* HfTi4NbN6 (P4/mmm): optB88-vdW D(E) averaged from about 0.4 eV below to about 0.4 eV above E<sub>F</sub> 0.437 states/eV per atom
* NbVRh<sub>2</sub>Pt<sub>2</sub>Zn<sub>2</sub> (C222, no. 21): SOGGA D(E) averaged from about 0.4 eV below to about 0.4 eV above E<sub>F</sub> 0.596 states/eV per atom, spin polarisation near the Fermi level 23.62 %, maximum spin magnetic moment on a single atom 0.469 Bohr magnetons
* GaAl<sub>5</sub>N<sub>5</sub>P (P3m1, no. 156), +1% biaxial strain in the (0001) plane: HSE06 D(E) averaged from about 0.4 eV below to about 0.4 eV above E<sub>F</sub> 0.048 states/eV per atom
* WInO<sub>4</sub> (P2<sub>1</sub>/c, no. 14), -2.4% uniaxial strain along [100]: rev-vdW-DF2 D(E) averaged from about 0.4 eV below to about 0.4 eV above E<sub>F</sub> 0.404 states/eV per atom
* Nb10AgAu (C2/m): HSE06 D(E) averaged from about 0.4 eV below to about 0.4 eV above E<sub>F</sub> 0.788 states/eV per atom
* Zr8SeS3 (Imm2): PBEsol D(E) averaged from about 0.4 eV below to about 0.4 eV above E<sub>F</sub> 0.607 states/eV per atom, Voigt–Reuss–Hill shear modulus 61.80 GPa, Hill Young's modulus E<sub>H</sub> 159.2 GPa, max. Γ phonon freq. (computed cell) 329.7 cm-1, formation energy referenced to the P63/mmc phases of Zr<sub>2</sub>S and Zr<sub>2</sub>Se 6.742 meV per atom, Poisson's ratio (Voigt–Reuss–Hill average) 0.288
* Hf<sub>2</sub>TaV<sub>3</sub>N<sub>6</sub> (R32, no. 155), on the lattice of Hf2TaNb3N6: r2SCAN D(E) averaged from about 0.4 eV below to about 0.4 eV above E<sub>F</sub> 0.477 states/eV per atom
* Zr2TaRu6Al3 (Cmmm), on the lattice of Zr2TaRu6In3: rev-vdW-DF2 D(E) averaged from about 0.4 eV below to about 0.4 eV above E<sub>F</sub> 0.512 states/eV per atom